DFT results

| Crystal | Space group | Theory | r²SCAN bandgap excluding SOC [eV] |
|---|---|---|---|
| cubic Rb$_{2}$NaScI$_{6}$ | Fm-3m, No. 225 | r2SCAN | 2.55 |
| monoclinic Ga$_{2}$TiF$_{6}$ | C2/m, No. 12 | r2SCAN | 2.41 |
| Ti3O3N2 | Cmcm | r2SCAN | 1.86 |
| orthorhombic K$_{2}$LiPSe$_{4}$ | Fddd, No. 70 | r2SCAN | 1.84 |
| Cu2ZrSe3 | P21/m | r2SCAN | 0.48 |
| orthorhombic IrPTe | Pmn2$_{1}$, No. 31 | r2SCAN | 0.49 |
| Ba3H5Cl | Cmcm | r2SCAN | 2.88 |
| C18H21O6P | P1 | r2SCAN | 4.13 |
| monoclinic germanium antimonide | C2/m, No. 12 | r2SCAN | 0.23 |
| orthorhombic C$_{10}$H$_{6}$OS$_{2}$ | P2$_{1}$2$_{1}$2$_{1}$, No. 19 | r2SCAN | 2.61 |
| monoclinic CaMg$_{2}$I$_{6}$ | C2/m, No. 12 | r2SCAN | 4.05 |
| monoclinic Na(H$_{2}$S)(SeH) | C2/m, No. 12 | r2SCAN | 3.55 |